Computed values

With r2SCAN meta-GGA, we obtain for Ti₈C₂N₃ (C2/m) a volume per atom of 12 Å³ per atom. Calculations on SrMgAg2In2 (P-3m1) (-0.5% biaxial strain in the (0001) plane) with HSE12s yield a mean density of states in a window of roughly ±0.2 eV centred on E_F of 0.386 states/eV per atom and a direction-averaged in-plane stress σ_ip (positive for tension) of -0.659 GPa.